1. aqueous half-reaction [Ru(OH)(H2O)5]²⁺ + e⁻ ⇌ [Ru(OH)(H2O)5]⁺: PBE0-D3(BJ)/SMD//B3LYP-D4 with no outer waters and a literature proton hydration energy (remark: the same calculation in ωB97M-V/SMD missed its lab check; the method's mean absolute error on like measurements is 0.38 V) E°_red (vs. SHE) -0.18 V
2. the aqueous half-reaction [MoOF2(OH)2]⁻ + H2O + H⁺ + e⁻ ⇌ [MoF2(OH)3(H2O)]⁻: LC-ωPBE-D3(BJ)/SMD//B3LYP-D4 with no outer waters (remark: the same calculation in ωB97M-V/SMD missed its lab check; the method's mean absolute error on like measurements is 0.44 V) E°_red (vs. SHE) -0.46 V
3. aqueous half-reaction [Ce(HO2)3(H2O)4]⁺ + e⁻ ⇌ [Ce(HO2)3(H2O)3] + H2O, ligand, in any protonation state: peroxide: r²SCAN-D4/SMD//B3LYP-D4 with 12 explicit outer waters (remark: the method's mean absolute error on like measurements is 0.30 V; Ce's f orbital was held fixed, which can move it by several kJ/mol) E°_red (vs. SHE) -0.09 V
4. the aqueous half-reaction [CeF4(H2O)4] + e⁻ ⇌ [CeF4(H2O)2]⁻ + 2 H2O: PBE0-D3(BJ)/SMD//B3LYP-D4 with no outer waters and a literature proton hydration energy (remark: the same calculation in ωB97M-V/SMD missed its lab check; the method's mean absolute error on like measurements is 0.38 V) E°_red (vs. SHE) 0.69 V